SCAN run on aurostibite (gold diantimonide), Zn-on-Au substitution, 25% Zn-doped finished: density of states within about 0.4 eV of the Fermi energy = 0.370 states/eV per atom
DFT (PBE) run on Ir2PtNiSi4 (space group Pm), Al substituting for Si (site 2 of 4), 1 in 16 finished: density of states within about 0.4 eV of the Fermi energy = 0.258 states/eV per atom
DFT-LDA run on FeCo2Pt (space group C2/m) finished: density of states within about 0.4 eV of the Fermi energy = 1.190 states/eV per atom, degree of spin polarisation around EF = -33.09 %, largest local spin magnetic moment μ_spin = 2.376 μ_B
LAK run on ZrCuSi2 (space group P4/nmm), Hf substituting for Zr, 12.5% Hf finished: density of states within about 0.4 eV of the Fermi energy = 0.363 states/eV per atom